Calculated properties

Task: estimate the HSE06 hybrid DFT result for Cr in an interstitial position in Pb2ZrTiO6 (lead zirconate titanate 50/50) in No. 160.
Answer: distance from the Cr atom to its nearest neighbour, O (charge +5) 1.71 Å, distance from the Cr atom to its nearest neighbour, O (charge +1) 1.99 Å and distance from the Cr atom to its nearest neighbour, O (charge 0) 1.98 Å